Computed values

Calculations on CsCl-type LiAg (110) (9.0 Å thick film) with rSCAN yield an electronic density of states near the Fermi level (within about 0.2 eV) of 0.307 states/eV per atom.

With PBEsol, we obtain for Ni2InSb (100) (Pmn2_1) (3.8 Å thick film) an average nearest-neighbor distance of 2.490 angstrom, a z_max − z_min of the slab's atomic positions of 3.299 angstrom and a minimum atomic pair distance r_min of 2.475 angstrom.